Computed values

Compound & Space group & Method & Result \\
\hline
orthorhombic Au₆Pd₅Rh & Immm & DFT-r2SCAN & size of the spin moment per rhodium atom with spin-orbit interaction included 1.03 μB; net μ_spin (SOC) 1.68 μB per formula unit \\
monoclinic GdTl₃Br₆ & C2 & r2SCAN+rVV10 & size of the spin moment per gadolinium atom with spin-orbit interaction included 6.95 μB; net μ_spin (SOC) 6.98 μB per formula unit \\
orthorhombic Pa₂La₂Te₇ & Imm2 & r2SCAN+rVV10 & size of the spin moment per protactinium atom with spin-orbit interaction included 0.80 μB; net μ_spin (SOC) 1.78 μB per formula unit \\
orthorhombic GdTe₃ (gadolinium tritelluride) & Cmcm & r2SCAN+rVV10 & size of the spin moment per gadolinium atom with spin-orbit interaction included 7.04 μB \\
triclinic UKH₂Cl₈ & P1̄ & r2SCAN+rVV10 & size of the spin moment per uranium atom with spin-orbit interaction included 0.99 μB; net μ_spin (SOC) 0.93 μB per formula unit \\
trigonal NpNiCeO₆ & P3̄1c & r2SCAN+U & size of the spin moment per nickel atom with spin-orbit interaction included 1.67 μB; size of the spin moment per neptunium atom with spin-orbit interaction included 0.95 μB; net μ_spin (SOC) 1.05 μB per formula unit \\
YbCu3Mn4O12 & Im-3 & r2SCAN+U & size of the spin moment per ytterbium atom with spin-orbit interaction included 0.70 μB; size of the spin moment per copper atom with spin-orbit interaction included 0.67 μB; size of the spin moment per manganese atom with spin-orbit interaction included 2.85 μB; net μ_spin (SOC) 11.09 μB per formula unit \\
tetragonal RhAcSbO & P4/nmm & DFT-r2SCAN & size of the spin moment per rhodium atom with spin-orbit interaction included 0.28 μB; net μ_spin (SOC) 0.33 μB per formula unit \\
cubic PuKCs₂Br₆ & Fm3̄m & r2SCAN+U & size of the spin moment per plutonium atom with spin-orbit interaction included 4.62 μB; net μ_spin (SOC) 4.85 μB per formula unit \\
tetragonal RuTl₂Cl₆ & I4/mmm & r2SCAN+rVV10 & size of the spin moment per ruthenium atom with spin-orbit interaction included 1.27 μB \\
orthorhombic IrCrV₄ & Cmmm & DFT-r2SCAN & size of the spin moment per vanadium atom with spin-orbit interaction included 0.42 μB; size of the spin moment per chromium atom with spin-orbit interaction included 0.87 μB \\
orthorhombic VNb₂Sb & Ama2 & DFT-r2SCAN & size of the spin moment per vanadium atom with spin-orbit interaction included 0.13 μB \\